DFT results

crystal; theory; nearest-neighbour C_ads–Al_surf distance [Å]; nearest-neighbour N_ads–Al_surf distance [Å]; d_max(C-C) within the adsorbate [Å]; longest carbon-nitrogen bond length in the adsorbate [Å]
CH3C(CH3)NCCH2 adsorbed on Al/Cu-terminated η2-CuAl(001) (axes b < c < a); rev-vdW-DF2; 2.03; 2.06; 1.50; 1.44